## amorphous InGaZnO4, In atom (bonded to 5 O; 2.56 Å from the defect) at an O vacancy holding one H (charge -1; as H on metal; the missing O was bonded to 2 In and 1 Ga; nearest metals Ga at 2.1 Å, Ga at 2.3 Å, In at 2.6 Å, In at 2.8 Å and In at 3.5 Å)
r2SCAN results
remark: such values missed their lab check, which had only other elements; a learned potential made the glass; it may ionize in a larger cell; metals trap two of the electrons, and in HSE06 such forms are almost never as stable as charge +1
¹¹⁵In C_Q: -248 MHz
EFG tensor asymmetry: 0.58